Computed values

When scheelite-type zirconium germanate is calculated with AFQMC on the volume (against r2SCAN), the volume correction ΔV/V from AFQMC is -0.9 %.
We ran AFQMC on the volume (against r2SCAN) on Al2CS [I-42d] and found that its volume correction ΔV/V from AFQMC is 0.3 %.
We ran AFQMC on the volume (against r2SCAN) on B6As [R-3m] and found that its volume correction ΔV/V from AFQMC is -0.1 %.
We ran AFQMC on the volume (against r2SCAN) on Cu2AlBO4 [I-4] and found that its volume correction ΔV/V from AFQMC is 0.6 %.
We ran AFQMC on the volume (against r2SCAN) on ScAlCO [P63mc] and found that its volume correction ΔV/V from AFQMC is 0.0 %.
When BaCa2Sb2 [P-3m1] is calculated with AFQMC on the volume (against r2SCAN+rVV10), the volume correction ΔV/V from AFQMC is -0.3 %.
When inverse perovskite Sr3SbN is calculated with AFQMC on the volume (against r2SCAN), the volume correction ΔV/V from AFQMC is -0.9 %.
We ran AFQMC on the volume (against r2SCAN) on KBaBiO4 [I4mm] and found that its volume correction ΔV/V from AFQMC is -0.8 %.
We ran AFQMC on the volume (against r2SCAN+rVV10) on CaCd2Sb2 [P-3m1] and found that its volume correction ΔV/V from AFQMC is -0.9 %.
When delta-potassium hexafluoroaluminate is calculated with AFQMC on the volume (against r2SCAN), the volume correction ΔV/V from AFQMC is -0.6 %.
We ran AFQMC on the volume (against r2SCAN) on Ag2InBO4 [I-4] and found that its volume correction ΔV/V from AFQMC is -0.6 %.
When aluminum selenide [Cc] is calculated with AFQMC on the volume (against r2SCAN), the volume correction ΔV/V from AFQMC is -2.6 %.
When Ga2Si2O7 [P21/c] is calculated with AFQMC on the volume (against r2SCAN), the volume correction ΔV/V from AFQMC is 0.5 %.